Computed values

Crystal; Space group; Case; Theory; Result
K2Ba2Pt; P63/mmc; wavelength: 633, thickness: 10; DFT (r2SCAN); "b* 14; chroma 35; flat-surface solar absorptance 46 %; luminous transmittance T_lum at a film thickness of 10 nm 83 %; hyperbolic window width ΔE 0.00 eV"
cubic Ba₂BiPtO₆; Fm3̄m, No. 225; wavelength: 633, thickness: 200; DFT (PBEsol); "b* 1; chroma 1; flat-surface solar absorptance 67 %; visible light transmittance of a film 200 nm thick 0.0 %; hyperbolic window width ΔE 0.00 eV; reflectance contrast between polarisations at 633 nm 0 points"
D024 TiPt₃; -; wavelength: 633, thickness: 10; DFT (r2SCAN); "b* -5; chroma 5; flat-surface solar absorptance 39 %; visible light transmittance of a film 10 nm thick 9 %; hyperbolic window width ΔE 0.00 eV; reflectance contrast between polarisations at 633 nm 0 points"
hexagonal NaBaTl₇; P6̄m2, No. 187; wavelength: 633, thickness: 10; DFT (r2SCAN); "b* 0.00; chroma 1; flat-surface solar absorptance 27 %; visible light transmittance of a film 10 nm thick 19 %; hyperbolic window width ΔE 0.00 eV; reflectance contrast between polarisations at 633 nm 5 points"
rhombohedral TlMgTa₂O₆; R3, No. 146; wavelength: 633, thickness: 200; DFT (r2SCAN); "b* -14; chroma 14; flat-surface solar absorptance 78 %; visible light transmittance of a film 200 nm thick 40 %; hyperbolic window width ΔE 0.00 eV; reflectance contrast between polarisations at 633 nm 3 points"
Y2PdPt; Fm-3m; wavelength: 633, thickness: 10; DFT (PBEsol); "b* 13; chroma 14; flat-surface solar absorptance 41 %; visible light transmittance of a film 10 nm thick 42 %; hyperbolic window width ΔE 0.00 eV; reflectance contrast between polarisations at 633 nm 0 points"
BaSb2Te; P4/mmm; wavelength: 633, thickness: 10; DFT (PBEsol); "b* 7; chroma 7; flat-surface solar absorptance 26 %; visible light transmittance of a film 10 nm thick 30 %; hyperbolic window width ΔE 0.00 eV; reflectance contrast between polarisations at 633 nm 8 points"
tetragonal CaInSe₂; P4/nmm, No. 129; wavelength: 633, thickness: 10; DFT (PBEsol); "b* -10; chroma 12; flat-surface solar absorptance 57 %; luminous transmittance T_lum at a film thickness of 10 nm 58 %; hyperbolic window width ΔE 1.24 eV"
tetragonal BaMg₂PbSn; P4/nmm, No. 129; wavelength: 633, thickness: 10; r2SCAN+rVV10; "b* -7; chroma 7; flat-surface solar absorptance 48 %; visible light transmittance of a film 10 nm thick 22 %; hyperbolic window width ΔE 0.84 eV; reflectance contrast between polarisations at 633 nm 16 points"
hexagonal Ti₂CSb; P6₃/mmc, No. 194; wavelength: 800, thickness: 10; DFT (PBEsol); "b* 10; chroma 11; flat-surface solar absorptance 42 %; visible light transmittance of a film 10 nm thick 30 %; hyperbolic window width ΔE 0.00 eV; reflectance contrast between polarisations at 800 nm 3 points"
LiAu3Al4Ge; Imm2; wavelength: 633, thickness: 10; DFT (PBEsol); "b* 7; chroma 10; flat-surface solar absorptance 28 %; visible light transmittance of a film 10 nm thick 37 %; hyperbolic window width ΔE 0.00 eV; reflectance contrast between polarisations at 633 nm 3 points"
tetragonal BaNi₂Sb₂; I4/mmm, No. 139; wavelength: 633, thickness: 10; DFT (PBEsol); "b* 4; chroma 10; flat-surface solar absorptance 49 %; visible light transmittance of a film 10 nm thick 45 %; hyperbolic window width ΔE 0.00 eV; reflectance contrast between polarisations at 633 nm 14 points"
tetragonal PbTh₂N₂; I4/mmm, No. 139; wavelength: 633, thickness: 10; DFT (r2SCAN); "b* -21; chroma 22; flat-surface solar absorptance 55 %; luminous transmittance T_lum at a film thickness of 10 nm 69 %; hyperbolic window width ΔE 1.13 eV"
rhombohedral KTiO₂; R3̄m, No. 166; wavelength: 633, thickness: 10; DFT (PBEsol); "b* -5; chroma 27; flat-surface solar absorptance 62 %; visible light transmittance of a film 10 nm thick 92 %; hyperbolic window width ΔE 1.48 eV; reflectance contrast between polarisations at 633 nm 24 points"
tetragonal BaCu₂As₂; I4/mmm, No. 139; wavelength: 555, thickness: 10; DFT (PBEsol); "b* 10; chroma 11; flat-surface solar absorptance 50 %; visible light transmittance of a film 10 nm thick 43 %; hyperbolic window width ΔE 0.32 eV; reflectance contrast between polarisations at 555 nm 10 points"
Sr3Pd3GeP2; P-62m; wavelength: 633, thickness: 10; DFT (r2SCAN); "b* 5; chroma 6; flat-surface solar absorptance 47 %; luminous transmittance T_lum at a film thickness of 10 nm 59 %; hyperbolic window width ΔE 0.22 eV"
Na2Hg3PbBi4; P4/mmm; wavelength: 633, thickness: 10; DFT (PBEsol); "b* -2; chroma 3; flat-surface solar absorptance 27 %; visible light transmittance of a film 10 nm thick 17 %; hyperbolic window width ΔE 0.00 eV; reflectance contrast between polarisations at 633 nm 22 points"
cubic Sr₂RhHg; Fm3̄m, No. 225; wavelength: 633, thickness: 10; DFT (PBEsol); "b* 7; chroma 7; flat-surface solar absorptance 38 %; visible light transmittance of a film 10 nm thick 36 %; hyperbolic window width ΔE 0.00 eV; reflectance contrast between polarisations at 633 nm 0 points"
CaMgPd; P4/nmm; wavelength: 800, thickness: 10; DFT (PBEsol); "b* 16; chroma 16; flat-surface solar absorptance 29 %; visible light transmittance of a film 10 nm thick 46 %; hyperbolic window width ΔE 0.00 eV; reflectance contrast between polarisations at 800 nm 5 points"
cubic URu₃C; Pm3̄m, No. 221; wavelength: 633, thickness: 10; DFT (PBEsol); "b* -1; chroma 2; flat-surface solar absorptance 42 %; visible light transmittance of a film 10 nm thick 15 %; hyperbolic window width ΔE 0.00 eV; reflectance contrast between polarisations at 633 nm 0 points"
tetragonal BaCuGeF; P4/nmm, No. 129; wavelength: 633, thickness: 10; DFT (PBEsol); "b* -10; chroma 13; flat-surface solar absorptance 58 %; luminous transmittance T_lum at a film thickness of 10 nm 51 %; hyperbolic window width ΔE 0.95 eV"
tetragonal LiGa₂Al₂; I4/mmm, No. 139; wavelength: 250, thickness: 10; DFT (PBEsol); "b* -3; chroma 5; flat-surface solar absorptance 39 %; visible light transmittance of a film 10 nm thick 6 %; hyperbolic window width ΔE 0.46 eV; reflectance contrast between polarisations at 250 nm 7 points"
tetragonal MgPdZn; P4/nmm, No. 129; wavelength: 800, thickness: 10; DFT (PBEsol); "b* 10; chroma 10; flat-surface solar absorptance 20 %; visible light transmittance of a film 10 nm thick 36 %; hyperbolic window width ΔE 0.00 eV; reflectance contrast between polarisations at 800 nm 6 points"
tetragonal Ba₅Mg₃₀P₇; P4/mmm, No. 123; wavelength: 532, thickness: 10; DFT (PBEsol); "b* 15; chroma 15; flat-surface solar absorptance 24 %; visible light transmittance of a film 10 nm thick 48 %; hyperbolic window width ΔE 0.00 eV; reflectance contrast between polarisations at 532 nm 10 points"
MgPd2Ga; Fm-3m; wavelength: 633, thickness: 10; DFT (PBEsol); "b* 24; chroma 26; flat-surface solar absorptance 28 %; visible light transmittance of a film 10 nm thick 58 %; hyperbolic window width ΔE 0.00 eV; reflectance contrast between polarisations at 633 nm 0 points"
Sr4Ti5P2O9; P4/mbm; wavelength: 555, thickness: 200; DFT (r2SCAN); "b* -7; chroma 9; flat-surface solar absorptance 70 %; visible light transmittance of a film 200 nm thick 8 %; hyperbolic window width ΔE 0.06 eV; reflectance contrast between polarisations at 555 nm 6 points"
tetragonal Mg₂In; I4/mmm, No. 139; wavelength: 633, thickness: 10; DFT (PBEsol); "b* 0.00; chroma 0.00; flat-surface solar absorptance 11 %; visible light transmittance of a film 10 nm thick 20 %; hyperbolic window width ΔE 0.00 eV; reflectance contrast between polarisations at 633 nm 6 points"
cubic CuZn; P2₁3, No. 198; wavelength: 633, thickness: 10; DFT (PBEsol); "b* -3; chroma 4; flat-surface solar absorptance 23 %; visible light transmittance of a film 10 nm thick 21 %; hyperbolic window width ΔE 0.00 eV; reflectance contrast between polarisations at 633 nm 0 points"
orthorhombic AgS; Cmcm, No. 63; wavelength: 633, thickness: 10; DFT (PBE); "b* -10; chroma 11; flat-surface solar absorptance 65 %; visible light transmittance of a film 10 nm thick 73 %; hyperbolic window width ΔE 0.75 eV; reflectance contrast between polarisations at 633 nm 29 points"
trigonal Cd₃Si₈C₈; P3m1, No. 156; wavelength: 450, thickness: 10; DFT (r2SCAN); "b* 42; chroma 43; flat-surface solar absorptance 46 %; visible light transmittance of a film 10 nm thick 59 %; hyperbolic window width ΔE 0.35 eV; reflectance contrast between polarisations at 450 nm 5 points"
BaSrPt2P2; P-3m1; wavelength: 544, thickness: 10; r2SCAN+rVV10; "b* 8; chroma 8; flat-surface solar absorptance 47 %; luminous transmittance T_lum at a film thickness of 10 nm 54 %; hyperbolic window width ΔE 0.54 eV"
BaPb2AuO6; Cmmm; wavelength: 633, thickness: 200; DFT (PBEsol); "b* 0.00; chroma 1; flat-surface solar absorptance 74 %; visible light transmittance of a film 200 nm thick 2 %; hyperbolic window width ΔE 0.54 eV; reflectance contrast between polarisations at 633 nm 17 points"